Computed values

The (10-1) surface of SiTe2O8 (P2) was studied in DFT-r2SCAN (remark: perhaps lowered by a distortion), where its surface energy equals 1.54 J/m2.
Within DFT-r2SCAN, a (10-11) slab of NiBaO₃ (R-3m, rhombohedral) (nonmagnetic calculation) is found to have a surface energy of 0.80 J/m2.
Within DFT-r2SCAN, the (001) surface of LaMg3Sb5Se6S6 (Cm) is found to have a surface energy of 0.12 J/m2.
A (110) slab of Sc₃C₄ (I4/m, tetragonal) was studied in DFT-r2SCAN, where its surface energy equals 1.54 J/m2.
Within r2SCAN+rVV10, a (0001) slab of AlS (R3m, rhombohedral) is found to have a surface energy of 0.12 J/m2.
A (100) slab of SnPtRuZrHfTe (Pmm2, orthorhombic) was studied in DFT-r2SCAN (remark: may be polar), where its surface energy equals 1.61 J/m2.
Within DFT-r2SCAN, a (010) slab of MoWO₆ (Pc, monoclinic) is found to have a surface energy of 0.31 J/m2.
Within DFT-r2SCAN, a (100) slab of Hf₃MgN₄ (Pm-3m, cubic) is found to have a surface energy of 1.61 J/m2.
Within DFT-r2SCAN, the (01-12) surface of Co2Al4O9 (P-3c1) (no spin) is found to have a surface energy of 1.89 J/m2.
A (01-11) slab of Os₃CoTa₃TiSb₄ (R3m, rhombohedral) (nonmagnetic calculation) was studied in DFT-r2SCAN (remark: may be polar), where its surface energy equals 2.14 J/m2.
The (211) surface of Ni2CrWO8 (Amm2) was studied in DFT-r2SCAN, where its surface energy equals 0.61 J/m2.
A (103) slab of TlPO₃ (P-42₁c, tetragonal) was studied in DFT-r2SCAN, where its surface energy equals 0.22 J/m2.
Within r2SCAN+U, a (001) slab of V₃Nb₄TiO₁₀ (C2/c, monoclinic) (remark: may be polar) is found to have a surface energy of 2.17 J/m2.
A (10-10) slab of VKCl₆ (R-3, rhombohedral) was studied in r2SCAN+rVV10, where its surface energy equals 0.17 J/m2.
Within DFT-r2SCAN, a (021) slab of Lu₃S₄ (Cmmm, orthorhombic) is found to have a surface energy of 0.60 J/m2.
Within r2SCAN+rVV10, a (103) slab of InLaTe (P4/nmm, tetragonal) is found to have a surface energy of 0.61 J/m2.
Within DFT-r2SCAN, a (112) slab of WAl₅GaBa₄O₁₆ (I-4m2, tetragonal) is found to have a surface energy of 1.09 J/m2.
Within DFT-r2SCAN, a (10-11) slab of Ga₂V₅C₃ (R-3m, rhombohedral) is found to have a surface energy of 2.32 J/m2.
The (010) surface of OsSb2 (Pnnm) was studied in DFT-r2SCAN, where its surface energy equals 1.34 J/m2.
A (10-1) slab of Ga₂Pd₂O₇ (C2/m, monoclinic) was studied in DFT-r2SCAN, where its surface energy equals 1.00 J/m2.
A (22-43) slab of Nb₃TiLaSr₃O₁₂ (R-3m, rhombohedral) was studied in DFT-r2SCAN, where its surface energy equals 1.38 J/m2.
A (112) slab of AlAgMg (Cmcm, orthorhombic) was studied in DFT-r2SCAN, where its surface energy equals 1.00 J/m2.
Within r2SCAN+rVV10, a (015) slab of PdCsH₃ (Immm, orthorhombic) is found to have a surface energy of 0.26 J/m2.
Within DFT-r2SCAN, a (102) slab of Ga₈AuMg₂ (P4/mmm, tetragonal) is found to have a surface energy of 0.62 J/m2.
A (221) slab of ZnTe₂ (Pa-3, cubic) was studied in r2SCAN+rVV10 (remark: may be polar), where its surface energy equals 0.41 J/m2.
A (11-3) slab of PrK₂SbS₄ (Cm, monoclinic) was studied in r2SCAN+rVV10, where its surface energy equals 0.40 J/m2.
The (100) surface of VO2 (Pbcn) was studied in DFT-r2SCAN, where its surface energy equals 0.83 J/m2.
Within DFT-r2SCAN, the (20-1) surface of TaW2GeSi5 (C2) is found to have a surface energy of 1.76 J/m2.
Within DFT-r2SCAN, a (100) slab of AuGdO₃ (Pbcm, orthorhombic) is found to have a surface energy of 0.91 J/m2.
The (0001) surface of LaNdRhIrO6 (R3) was studied in DFT-r2SCAN (remark: may be polar), where its surface energy equals 1.47 J/m2.
The (103) surface of BaFe2Sb2 (I4/mmm) was studied in DFT-r2SCAN, where its surface energy equals 0.52 J/m2.
A (101) slab of Ag₄Li₂Te₃ (P2₁/c, monoclinic) was studied in r2SCAN+D4, where its surface energy equals 0.20 J/m2.